{"formula": "orthorhombic Al2 In1 N3", "sg": "Immm", "xc": "DFT (LDA)", "remark": "doubtful", "mean electron effective mass [m_e]": 0.34}
{"formula": "tetragonal Cd1 O4 Sn2 Zn1", "sg": "P4mm", "xc": "rVV10", "mean electron effective mass [m_e]": 0.43}
{"formula": "hexagonal Al1 Cu2 O4 Sc1", "sg": "P-6m2", "case": "biaxially strained by +3% in the (11-20) plane", "xc": "DFT-PBEsol", "mean electron effective mass [m_e]": 0.61}
{"formula": "Hf3Si3N8", "sg": "P31c", "case": "on the lattice of Ge3Si3N8", "xc": "DFT-PBEsol", "mean electron effective mass [m_e]": 1.15}
{"formula": "tetragonal ordered Sc0.5Al0.5N", "sg": "P4/mmm", "case": "applied [100]–[001] shear of +3%", "xc": "optB86b-vdW", "mean electron effective mass [m_e]": 0.23}
{"formula": "trigonal Ga3 In1 Se3 Te1", "sg": "P3m1", "case": "-2.4% biaxial strain in (0001), no Poisson relaxation", "xc": "PBE+D3(BJ)", "remark": "doubtful", "mean electron effective mass [m_e]": 0.10}
{"formula": "Ga8Te2Se3S3", "sg": "P3m1", "xc": "PBE+D3(BJ)", "mean electron effective mass [m_e]": 0.13}
{"formula": "InAl7N8", "sg": "P3m1", "case": "on the lattice of GaAl7N8", "xc": "DFT-PBE", "mean electron effective mass [m_e]": 0.55}
{"formula": "monoclinic Al1 In1 N4 Sc2", "sg": "C2/m", "case": "+0.8% [100] uniaxial strain", "xc": "DFT-PBE", "remark": "doubtful", "mean electron effective mass [m_e]": 0.64}
{"formula": "MgPb3O4", "sg": "I4mm", "xc": "GLLB-SC", "mean electron effective mass [m_e]": 0.51}
{"formula": "monoclinic Pt1 S4 Zr1", "sg": "P2/m", "xc": "PBE+D3(BJ)", "mean electron effective mass [m_e]": 0.45}
{"formula": "monoclinic ordered Ge0.4Si0.6", "sg": "C2/m", "xc": "GFN1-xTB (tight binding)", "remark": "doubtful", "mean electron effective mass [m_e]": 0.28}
{"formula": "tetragonal Al3 As2 Sb1", "sg": "I-4m2", "case": "+1.5% strain along the [001] axis, no transverse cell relaxation", "xc": "DFT-r2SCAN", "remark": "doubtful", "mean electron effective mass [m_e]": 0.34}
{"formula": "orthorhombic Br1 Cl1 Cs1 I1 Pb1", "sg": "Pmmm", "case": "applied [010]–[100] shear of +3%", "xc": "DFT-PBEsol", "mean electron effective mass [m_e]": 0.16}
{"formula": "orthorhombic Al3 As1 P2", "sg": "Imm2", "xc": "DFT-PBE", "remark": "doubtful", "mean electron effective mass [m_e]": 0.33}
{"formula": "wurtzite CdS", "case": "applied [11-20]–[0001] shear of +6.75%", "xc": "DFT-PBE", "mean electron effective mass [m_e]": 0.12, "experiment": "unstrained CdS (P63mc): electron mass 0.2 m_e (at Γ)"}